{"compound": "interstitial oxygen near the interface between amorphous HfO2 and monolayer MoS2", "system": "0.1 Å into the monolayer MoS2 from interface 1, bonded to 1 S at charge 0, bonded to 1 H + 1 Hf at charge -2", "method": "HISS", "remark": "one site in one model; shallow levels aren't counted; the defect moves or rebonds away from this site", "lowest-energy charge state when the Fermi level lies at the monolayer MoS2 valence-band edge [e]": 0.00, "charge state with the lowest formation energy for E_F at the CBM of ML MoS2 [e]": -2}
{"compound": "missing sulfur atom with 2 added hydrogen atoms near the monolayer-MoS2/amorphous-Al2O3 interface", "system": "1.5 Å from interface 1 in monolayer MoS2", "method": "r2SCAN+rVV10", "remark": "one site in one model; shallow levels aren't counted", "lowest-energy charge state when the Fermi level lies at the monolayer MoS2 valence-band edge [e]": 2, "charge state with the lowest formation energy for E_F at the CBM of ML MoS2 [e]": 0.00}